Calculated properties

Calculations on W2MoS2Se2Te2 (#156) (under biaxial strain of +3% in the (0001) plane) with r²SCAN+D3(BJ) yield an E_strained − E_unstrained of 25.40 meV/atom and a mean in-plane stress (negative in compression) of 5.971 GPa.
With r²SCAN, we obtain for Na8Mo2N4SO3 (#1) a maximum distance from O to its first-shell neighbors of 1.894 Å.
Calculations on Ti2GeN (#166) with r²SCAN-L yield a ΔEf of -1.16 eV per atom.
With PET-OMat-S (machine-learned potential), we obtain for TaW3S7Te (#156) (remark: doubtful: it includes the strain energy of another functional's geometry) a ΔEf of -0.74 eV per atom.
With r²SCAN, we obtain for Fe5Co2Ni (#160) (under biaxial strain of +2.4% in the (0001) plane) a cell volume per atom of 11.9 Å³ per atom.
Calculations on Rb2Sn3Te5 (#12) with N12 (remark: doubtful: it includes the strain energy of another functional's geometry) yield a ΔEf of -0.47 eV per atom.
Calculations on RbKTe5 (Cm) with LDA (remark: doubtful: it includes the strain energy of another functional's geometry) yield a ΔEf of -0.52 eV per atom.
With r²SCAN+rVV10, we obtain for Pt3S2Se2Te2 (#156) (-1.5% axial strain in the [11-20] direction) a ⟨ε⊥⟩ of 1.204 %.